Computed values

Compound, Symmetry, Functional, Result
Ca3Y4Te5Br8, C2/m, r2SCAN meta-GGA, V/N 35.9 Å³ per atom
Sr3Cr2O8, R-3m, DFT (PBE), ΔHf -2.50 eV/atom
LaRu4Sb12, Im-3, r2SCAN meta-GGA, ΔHf -0.41 eV/atom
Tl3TaSe4, I-43m, DFT (PBE), magnetization M 0.00 μB per atom